{"formula": "ThAu2In", "case": "(110) film, about 12 Å thick, with Ag for the outermost Au", "xc": "PBEsol", "density of states within about 0.2 eV of the Fermi energy [states/eV per atom]": 0.536}
{"formula": "SrLaCu2Sb2 (strontium lanthanum copper antimonide)", "sg": "#164", "xc": "optB88-vdW", "density of states within about 0.4 eV of the Fermi energy [states/eV per atom]": 0.397}
{"formula": "Al2GaInP2Sb2 (010) surface", "sg": "#8", "case": "d_slab = 6.2 Å", "xc": "PBEsol", "specific surface energy [J/m²]": 0.54}
{"formula": "LiInW2O8", "sg": "C2/c", "case": "P substituting for O (site 4 of 4), 1 in 32", "xc": "DD-r2SCANH", "calculated max. energy gap near E_F [eV]": 2.972, "calculated electronic gap between occupied and empty levels [eV]": 2.972, "total spin moment per cell [Bohr magnetons]": 1, "max. atomic spin moment m_s [Bohr magnetons]": 0.481}